| crystal | method | remark | calculated insulator band gap [eV] |
|---|---|---|---|
| amorphous Hf0.5Y0.5O1.07N0.46 on GaN | dielectric-dependent PBE0 | a learned potential made the glass | 4.178 |
| HfxSi1−xO2 (x = 0.7)/InGaAs2 | dielectric-dependent PBE0 | a learned potential made the glass; this method failed its lab check | 6.901 |